DFT results

| Crystal | Symmetry | System | Functional | Remark | Result |
|---|---|---|---|---|---|
| a-InGaZnO4 (cooling rate 270 K/ps) | - | O atom (bonded to 3 In and 1 Zn at 1.97 to 2.21 Å), melt-quench model no. 7, without defects | HSE06 on r2SCAN geometries | such values missed their lab check; a learned potential made the glass | quadrupole coupling C_Q of ¹⁷O 2.06 MHz |
| Fe(CO)3 + H⁺ + 2e⁻ channel in the electron ionization of gas-phase FeH(CO)3 | - | - | ωB97M-V//ωB97X-D3(BJ) | not checked against measurements | thermochemical threshold energy at 0 K 16.11 eV |
| the reaction MoO2Cl* → MoOCl* + O* on Mo(321) | - | - | optB88-vdW//rev-vdW-DF2 | this method puts whole depositions too far uphill | reaction energy (each species adsorbed separately) -0.38 eV |
| 4H-SiC | P63mc | B on Si's site next to a vacancy of C, in its lowest form at each charge | r²SCAN | not checked against measurements | lowest principal value of the elastic dipole (positive if it expands the crystal) (charge -1, Fermi level at the valence band top) -26.7 eV; middle principal value of the elastic dipole (positive if it expands the crystal) (charge -1, Fermi level at the valence band top) -5.5 eV; highest principal value of the elastic dipole (positive if it expands the crystal) (charge -1, Fermi level at the valence band top) 4.7 eV |
| bare TiN(100) | - | ordered monolayer of the phosphonic acid C8H19O3P (R-PO(OH)2 → RPO3H* + ½ H2, R = octyl), 3.2 molecules per nm², 2 per cell | BEEF-vdW on rev-vdW-DF2 geometries | this kind of calculation missed its lab check; such changes were mostly too negative | change in work function on coating 0.43 eV |
| BN adsorbed on an aluminum-terminated γ-TiAl(110) slab | - | - | rev-vdW-DF2 | - | shortest bond from adsorbate B to surface Al 2.17 Å; shortest bond from adsorbate B to surface Ti 2.23 Å; shortest bond from adsorbate N to surface Al 1.89 Å; shortest bond from adsorbate N to surface Ti 2.32 Å; B-N bond length within the adsorbate 1.40 Å |
| gas-phase reaction Hf(MeCp)2(CH3)2 + HOSiH2OSiH2OH → Hf(OSiH2OSiH2OH)(MeCp)(CH3)2 + MeCpH | - | second reactant: a molecular model of a pair of neighbouring silanols; surface modeled: silica; MeCpH: 1-methylcyclopentadiene | ωB97M-V//ωB97X-D3(BJ) | not checked against measurements; a proton relay through the neighboring OH wasn't searched, and can be far lower; another of the model's groups binds in the highest saddle, which may lie too low; part of the path wasn't followed, so the barrier may be higher | activation enthalpy at 298 K (from separated reactants, singlet path) 49.3 kJ/mol |
| otherwise clean Si0.5Ge0.5(001)-(2×1) strained to the Si lattice constant (−2.0%) | - | reaction GeH2* → GeH* + H* (decomposition of an adsorbed fragment; the group's H moves to a surface Ge atom that is bonded to its site) bridging neighbouring atoms of two dimers in one row (Si and Si), lateral cell area of 2.36 nm² | transition-state theory on rev-vdW-DF2//r2SCAN+rVV10 | r2SCAN+rVV10 missed its lab check on barriers; a state with two lone dangling bonds may have a lower, spin-polarized form; one random arrangement of the alloy | log10 of the rate constant of crossing the barrier in s⁻¹ (400 °C) 7.6; log10 of the rate constant of crossing the barrier in s⁻¹ (600 °C) 8.8; log10 of the rate constant of crossing the barrier in s⁻¹ (800 °C) 9.6; log10 of the rate constant of crossing the barrier in s⁻¹ (1000 °C) 10.2 |
| hydroxylated α-cristobalite SiO2(101) with 4.9 single silanols per nm² | - | etch step (*CH2)(*O)2SiF + CH3F(g) → (*O)2SiF2 + *CH2(CH3) (CH3F breaking the Si-C back bond; CH2 in place of one of the site's O neighbours), A = 1.63 nm² per surface cell | RPBE//r2SCAN+rVV10 | not checked against measurements | adsorption energy before reaction (negative if bound) -0.04 eV |
| gas-phase ligand exchange MoO2Cl2 + Al(N(CH3)2)3 → MoO2(N(CH3)2)Cl + Al(N(CH3)2)2Cl | - | - | transition-state theory with Eckart tunneling on ωB97M-V//ωB97X-D3(BJ) | not checked against measurements; overstated, as the saddle lies below the reactants; the pair may be trapped as a complex | log10 of the reaction probability per collision (100 °C, high-pressure limit) -0.1; log10 of the reaction probability per collision (200 °C, high-pressure limit) -1.0; log10 of the reaction probability per collision (300 °C, high-pressure limit) -2.0; log10 of the reaction probability per collision (400 °C, high-pressure limit) -2.8 |
| HN(CH3)2 on the silicon-terminated (021) surface of C49-phase TiSi2 (lattice parameters a < c < b) | - | - | detailed balance with unit sticking on rev-vdW-DF2 | this method missed its lab check on binding energies | log10 of the desorption rate constant in s⁻¹ (200 °C) 5.9; log10 of the desorption rate constant in s⁻¹ (300 °C) 7.8; log10 of the desorption rate constant in s⁻¹ (400 °C) 9.0 |
| the Σ11 (77-1)/(-5-57)[1-10] asymmetric tilt grain boundary in diamond-cubic Si | - | - | r²SCAN | a lower structure may exist; may depend on the cell's size | shortest Si-Si distance 2.27 Å |
| an isolated pair of neutral Pd and I atoms | - | lowest electronic state found, relative to the separate atoms | scalar-relativistic CCSD(T) | not checked against measurements | interaction energy (1.6 Å apart) 16.93 eV; interaction energy (1.8 Å apart) 5.189 eV; interaction energy (2 Å apart) 0.345 eV; interaction energy (2.2 Å apart) -1.494 eV |
| O occupying an interstitial site at the coincidence-site-lattice (CSL) interface of tetragonal MoSi2(110) and WC-structured TaN(0001) with Ta termination | - | Γ = 1/0.71 atoms/nm², 4:9 interface supercell, twisted by 0.1°, TaN lattice strained 2.8% and 2.5% | GGA-PBEsol | the same calculation in r2SCAN missed its lab check; an idealized interface, with no sites tried inside the TaN; the conductor would break within itself first | Rice-Wang change in the work of separation per solute atom (negative if embrittling) (solute on the TaN fracture surface) -2.59 eV |
| bare W(110) slab | - | reaction Hf(NMe2)4 → C8H23HfN4* + H* (by C-H scission; Hf(NMe2)4 = tetrakis(dimethylamido)hafnium) at a full inhibitor layer of (diethylamino)trimethylsilane (bound by SiMe3(NEt2) → SiC7H18N* + ½ H2; 2.0 per nm²), 1.48 nm² supercell, gas pressure 10 Pa | transition-state theory on rev-vdW-DF2//r2SCAN+rVV10 | not checked against measurements; an unconfirmed saddle; its electronic state is in doubt; the inhibitors move aside, over an unknown barrier; with estimated vibrations | Arrhenius activation energy of the reaction from the adsorbed state (250 °C) 1.33 eV; log10 of the rate constant of the reaction from the adsorbed state in s⁻¹ (250 °C) -4.3 |
| gaseous AlMe2(OH) | - | name: hydroxodimethylaluminium | ωB97M-V without VV10//ωB97X-D3(BJ) | - | dipole moment 1.30 D |
| slab model of the cubic ZrO2 (111) surface (Fm-3m, free-standing, 5 cation layers) | - | at -1.5% biaxial strain, bare, held to its symmetry | r2SCAN+rVV10 | this method missed its lab check; keeps its phase only while its symmetry is held | change from the bulk in the spacing between cation layers 1 and 2 (counted from the surface, mean of both faces) -1.5 %; change from the bulk in the spacing between cation layers 2 and 3 (counted from the surface, mean of both faces) 0.3 % |
| baddeleyite-type hafnium(IV) oxide | - | Te_O center, 3-coordinate O site, mean O–Hf bond length 2.08 Å, spin-only moments 1 μB (charge +3) and 0 μB (charge +2), charge +3 in a higher-lying local minimum | HISS | it has rearranged away from the named sites; one charge is never the lowest (negative U); the host also self-traps holes; such values missed their lab check | vertical emission energy if radiative (hole capture at charge +2) 1.32 eV; vertical photoionization energy (hole release from charge +3) 3.46 eV |
| hydroxylated α-Al2O3(0001), with 15.3 bridging OH per nm² | - | reaction O-H* + O-WF5* → (O)2WF4* + HF (later ligand exchange; following O-H* + WF6 → O-WF5* + HF; the grafted W is bonded to one O of the surface), 1.37 nm² cell | transition-state theory on ωB97M-V//r2SCAN+rVV10 | r2SCAN+rVV10 missed its lab check on barriers | log10 of the rate constant of crossing the barrier in s⁻¹ (100 °C) -5.6; log10 of the rate constant of crossing the barrier in s⁻¹ (200 °C) -2.0; log10 of the rate constant of crossing the barrier in s⁻¹ (300 °C) 0.3; log10 of the rate constant of crossing the barrier in s⁻¹ (400 °C) 1.9 |
| *C2H5 → *CH3CH + *H on theta-CuAl2(001) (Al-terminated) | - | - | rev-vdW-DF2 | - | C-H distance in the transition state (breaking bond) 1.75 Å; magnitude of the transition state's imaginary frequency (rigid slab) 1022 cm-1; net Bader charge on the adsorbate in the transition state -1.41 e; zero-point correction to the forward barrier -0.18 eV |
| amorphous oxide with a metal composition of In:Ga:Zn = 10:1:1 | - | O atom (neighbours In at 2.13 Å (which has 5 O), In at 2.16 Å (5 O), In at 2.28 Å (6 O), In at 2.42 Å (5 O); 2.72 Å from the defect) at an O vacancy (charge 0; the missing O was bonded to 4 In; nearest metals In at 1.9 Å, In at 2.1 Å, In at 2.3 Å, In at 2.3 Å and In at 3.4 Å) | r²SCAN | not checked against measurements; a learned potential made the glass; with the core hole its sign may differ | initial-state O 1s binding-energy shift (relative to its element's mean in the defect-free film) 0.43 eV; initial-state O 1s binding-energy shift (relative to the same atom without the defect) 0.43 eV |
| gaseous RhH(PF3)4 | - | name: hydridotetrakis(trifluorophosphine)rhodium | binary-encounter-Bethe (BEB) theory on Hartree-Fock orbitals with an ωB97M-V threshold | not checked against measurements; Hartree-Fock's electronic state may differ from DFT's | total electron-impact ionization cross section at 70 eV 22.3 Å²; total electron-impact ionization cross section at 100 eV 23.9 Å²; total electron-impact ionization cross section at 200 eV 21.9 Å²; total electron-impact ionization cross section at 500 eV 14.5 Å²; total electron-impact ionization cross section at 1000 eV 9.21 Å² |
| tetragonal (P42/nmc) Hf0.5Zr0.5O2 with Gd on 6.25% of the cation sites and compensating vacancies on 1.56% of the O sites | - | clamped to the polar phase's (111) plane at +2% biaxial strain, in its own lowest orientation, one quasi-random Hf15Zr15Gd2O63 cell | r2SCAN+rVV10 | the tetragonal cell is distorted, and is tetragonal only on average | density 8.109 g/cm³; effective polar phonon frequency 237 cm-1 |
| Si(100)-(2×1), with one H on each dimer atom versus amorphous SiO2 with 4.1 OH per nm² | - | initial uptake of bis(2,4-dimethylpentadienyl)ruthenium with no inhibitor, precursor at 10 Pa | transition-state theory on HSE06-D3(BJ)//r2SCAN+rVV10 (no better than guessing on published processes) | r2SCAN+rVV10 missed its lab check on sticking probabilities; first steps on ideal surfaces, not a film's selectivity; one patch of a glass that a learned potential made; the limits are for a further step that takes 1 s or no time; the slab has a lower form; this approach missed its lab check on selectivity; uptake on H-terminated Si may be too low; uptake on SiO2 is rough | lower limit of log10 of the uptake rate on H-terminated Si over that on SiO2 (150 °C) -17.8; upper limit of log10 of the uptake rate on H-terminated Si over that on SiO2 (150 °C) -8.8 |